Simulation summary

We ran GGA-PBEsol on AuBa$_{2}$ (space group P$\bar{3}$m1) (shear strain of +4.5% between the [11$\bar{2}$0] and [0001] directions) (remark: without LO-TO splitting) and found that its highest optical phonon frequency at Γ is 90 cm^-1. When CaB$_{2}$TiO$_{6}$ (space group R$\bar{3}$c) is calculated with GGA-PBEsol (remark: without LO-TO splitting), the highest optical phonon frequency at Γ is 1216 cm^-1. When Rh$_{3}$Nb$_{2}$W (space group P4/mmm) is calculated with GGA-PBEsol (remark: without LO-TO splitting), the highest optical phonon frequency at Γ is 223 cm^-1. We ran r²SCAN on Cd$_{2}$SeS (space group C2/m) (remark: without LO-TO splitting) and found that its highest optical phonon frequency at Γ is 235 cm^-1. When ZrTiRh (space group P4/nmm) is calculated with r²SCAN (remark: without LO-TO splitting), the highest optical phonon frequency at Γ is 300 cm^-1. We ran vdW-DF2 on Na2CdOTe (space group P4/mmm) (remark: without LO-TO splitting) and found that its highest optical phonon frequency at Γ is 305 cm^-1. When HgZnTeSe (space group Cm) is calculated with r²SCAN (remark: without LO-TO splitting), the highest optical phonon frequency at Γ is 203 cm^-1. When AgScGeS4 (space group I-4) is calculated with PET-OMAD-S (machine-learned potential) (remark: without LO-TO splitting), the highest optical phonon frequency at Γ is 375 cm^-1.